Computed values

Within DFT (r2SCAN), tetragonal MnSc2N2 (#139) is found to have a computed bandgap energy of 0.0 eV.

Within r2SCAN+rVV10, In4TeSe2 (Pnnm) is found to have a shear modulus of 16 GPa and an elastic modulus of 40 GPa.

Within DFT (r2SCAN), tetragonal ZrOS (#129) is found to have a formation energy of -2.8 eV atom⁻¹.

a (011)-oriented orthorhombic AgInS2 surface was studied in DFT (r2SCAN), where its surface formation energy equals 0.5 J/m^2.

metamunirite (NaVO3) was studied in DD-r2SCANH, where its Eg^dir − Eg (DD-r2SCANH) equals 0.06 eV.

tetragonal Zr4CN3 (#139) (start: r²SCAN) was studied in G0W0@r2SCAN, where its inelastic lifetime τ of 2 eV electrons in the G0W0 approximation equals 8.8 fs, its electron λ_inel (2 eV, G₀W₀) equals 7.4 nm, its G0W0 hole lifetime at 2 eV equals 11.1 fs, its inelastic scattering length of holes at 2 eV in the G0W0 approximation equals 7.0 nm and its electron λ_inel (5 eV, G₀W₀) equals 1.2 nm.

Within HSE06 with independent particles, rhombohedral CsClF2 (#166) (wavelength: 193) is found to have an ε∞ (HSE06-IPA) of 2.68 and an Abbe value based on the HSE06 electronic structure of 43.5.

Within r2SCAN+rVV10, monoclinic InSb2Se2S2Cl (#12) (remark: without LO-TO splitting) is found to have an ω_max(Γ) of 278 cm⁻¹.

orthorhombic Li3CdZn2In3As3P3 (#25) (carriers: both) was studied in HSE06 with spin-orbit coupling where it matters, where its electron band mass equals 0.09 m0.

orthorhombic Si2B6As (#68) was studied in r2SCAN+rVV10, where its density equals 3.02 g/cm³ and its cohesive energy equals 5.74 eV atom⁻¹.

In experiments on Zr3Al (Pm-3m), the density is 5.971 g/cm³ (X-ray density). cubic Zr3Al (#223) was studied in DFT (r2SCAN), where its density equals 5.86 g/cm³, its energy relative to competing phases equals 53 meV/atom, its cohesive energy equals 5.42 eV atom⁻¹ and its Fermi-level density of states equals 0.92 per eV per atom.

monoclinic Ir3Ge2Te (#14) was studied in r2SCAN+rVV10, where its magnetization M equals 0.0 μB/atom.